Calculated properties

- IrSi (Pnma), interstitial F, F takes a site of Si and pushes that atom out, under 1 bar each of HF and H2, if no compound forms: RPBE on rescaled r2SCAN geometries (remark: not checked against measurements) log10 of the solubility in F atoms per host atom (100 °C) -52.7, log10 of the solubility in F atoms per host atom (400 °C) -31.3, log10 of the solubility in F atoms per host atom (800 °C) -21.3
- Co (P63/mmc), F trapped at a vacancy, ferromagnetic, vacancies in equilibrium, under 1 bar of F2, if no compound forms: RPBE (remark: not checked against measurements) log10 of the solubility in F atoms per host atom (100 °C) -13.4, log10 of the solubility in F atoms per host atom (400 °C) -8.8, log10 of the solubility in F atoms per host atom (800 °C) -6.6
- Os (P6₃/mmc), F interstitial, P_F₂ = 1 bar, solid solution only, compounds not considered: r²SCAN (remark: not checked against measurements) log10 of the solubility in F atoms per host atom (100 °C) -71.7, log10 of the solubility in F atoms per host atom (400 °C) -41.8, log10 of the solubility in F atoms per host atom (800 °C) -27.9
- Ta₂AlC (P6₃/mmc), F interstitial, in 1 bar HF + 1 bar H₂, provided no compound precipitates: RPBE on rescaled r2SCAN geometries (remark: not checked against measurements) log10 of the solubility in F atoms per host atom (100 °C) -17.0, log10 of the solubility in F atoms per host atom (400 °C) -11.5, log10 of the solubility in F atoms per host atom (800 °C) -8.9